Calculated properties

Within PBEsol, the (100) face of BaRu2Ge2 (Fddd, No. 70) (film thickness 6.3 Å) is found to have a surface energy per unit area of 1.42 J m⁻². Within HSE06, Sc4Si2TeSe (P2/m) is found to have a calculated energy gap of 0.00 eV. Within PBEsol, Cd4SeSPo2 (I-4, No. 82) is found to have a bulk modulus B0 of 45 GPa. Within HSE06, Ni8Cu3 (C2/m) is found to have a net magnetization of 0.59 μ_B/atom. The (110) surface of Ra2LuMoO6 (Fm-3m) (8.9 Å film) was studied in PET-MAD-S 1.6 (machine-learned potential), where its surface energy per unit area equals 1.27 J m⁻². In the lab, InAs (F-43m) shows a surface energy of 0.43 J/m² (single crystal, (110) face, indentation). Within HSE06, the (001) face of InAs (P42/mnm, No. 136) (film thickness 6.5 Å) is found to have a surface energy per unit area of 0.54 J m⁻². Within MEAM (force field), Fe5Pd7 (C2/m, No. 12) is found to have a min. optical phonon freq. at Γ (imag. as negative) of 62.44 1/cm. Si3CSn2 (Cm) was studied in r²SCAN+SOC, where its ΔEf equals 0.27 eV per atom. Within HSE06, molybdenum substituting for nickel (MoNi) in δ-Al3Ni2 (on 1 of 12 sublattice sites) is found to have a DOS within ~0.4 eV of EF of 0.273 states/eV per atom. Within PBEsol, BaLaBi (I4/mmm, No. 139) is found to have a ΔEf of -0.80 eV per atom. A neutral O vacancy (site 6 of 8) in HfSn2GeO8 (Cm) (36-atom cell) was studied in r2SCAN, where its calculated E_LUMO − E_HOMO equals 1.562 eV. PtCo4Ni3 (Pmm2) was studied in r²SCAN+rVV10, where its net magnetization equals 1.26 μ_B/atom. Within r2SCAN, neutral antisite tin on the scandium sublattice (SnSc) (12-fold site) in Sc6Sn2Ge (P31m, No. 157) (27-atom host supercell, chemical potentials taken from the elemental phases) is found to have an E_f of 0.47 eV. Within TM, V4Mo3 (R-3m, No. 166) is found to have a DOS within ~0.4 eV of EF of 0.983 states/eV per atom. Within optB86b-vdW, Co3IrGa4 (Pmmm, No. 47) is found to have a net magnetization of 0.07 μ_B/atom. Within r²SCAN+rVV10, a neutral vacancy on the hafnium sublattice (VHf) in HfFeIn5 (Pmmm, No. 47) (28-atom host supercell, chemical potentials taken from the elemental phases) (remark: doubtful: it includes the strain energy of another functional's geometry) is found to have an E_f of 0.11 eV.